When a Ga atom (neighbours O at 1.78, 1.85 and 1.87 Å; nearest metal Zn at 2.81 Å; 1.7 Å from the defect) with the most spin in its sphere at an O vacancy (charge +1; the missing O was bonded to 2 In, 1 Ga and 1 Zn; nearest metals Ga at 1.7 Å, In at 2.4 Å, Zn at 2.6 Å, In at 2.8 Å and Zn at 3.2 Å) in amorphous InGaZnO4 is calculated with r²SCAN (remark: a learned potential made the glass; this form is never the stable one in HSE06), the spin-up minus spin-down s-electron count in the atomic PAW sphere is 0.082 electrons, the p-projected spin density integrated over the atomic PAW sphere is 0.093 electrons and the atomic d spin population ρ_d within the PAW radius is 0.008 electrons.